DFT results

At the PBEsol at r2SCAN's lattice level, an Au–C defect pair (Au_Si–C_i) in silicon (Si) (charge state -2, Cs symmetry) shows an average distance between the defect C and its 3 neighbouring Si atoms in a supercell of 64 lattice sites sampled at a single k-point of 1.829 Å.